First-principles data

## Si host + 2 Na + 1 H − 1 Si (q = −1, config. 498312)
PBEsol results
E − E_start: -1.01 eV